Compound; Case; Method; Remark; s-orbital spin population in the atom's PAW sphere [electrons]; p-projected spin density integrated over the atomic PAW sphere [electrons]
a-InGaZnO4 (low density, 5.53 g/cc); "O atom (neighbours Zn at 2.00 Å (which has 4 O), Zn at 2.06 Å (5 O), Zn at 2.12 Å (4 O), In at 2.17 Å (6 O); 3.56 Å from the defect) at an O vacancy holding one H (charge 0; as H on metal; the missing O was bonded to 1 In, 1 Ga and 2 Zn; nearest metals Ga at 1.9 Å, Zn at 2.0 Å, In at 2.2 Å, Zn at 2.7 Å and Ga at 3.5 Å)"; r2SCAN meta-GGA; "a learned potential made the glass; it may ionize in a larger cell; this form is never the stable one in HSE06"; 0.011; 0.049